Computed values

[AM05] Mn₄Rh₄BiSb₃ (P4̄3m, No. 215) (remark: doubtful: it includes the strain energy of another functional's geometry): ΔH_f = -0.1 eV per atom
[optB88-vdW] Cs₂LiIrCl₆ (Fm3̄m, No. 225) (remark: doubtful: it includes the strain energy of another functional's geometry): ΔH_f = -1.6 eV per atom
[MACE-MPA-0 (machine-learned potential)] SrNi3ZnAl (P2/m): ΔH_f = -0.3 eV per atom
[MACE-MPA-0 (machine-learned potential)] BSiPN4 (R3): ΔH_f = -0.9 eV per atom
[r²SCAN+D3(BJ)-ATM] Ba₂TiNbO₆ (Fm3̄m, No. 225): ΔH_f = -3.3 eV per atom
[MACE-MPA-0 (machine-learned potential)] LaPtGe₂Si (I4mm, No. 107): ΔH_f = -0.8 eV per atom
[DFT-PBEsol] CaBiN (Pmmn, No. 59): ΔH_f = -0.5 eV per atom
[SOGGA] Mo₂AuC (R3̄m, No. 166): ΔH_f = 0.0 eV per atom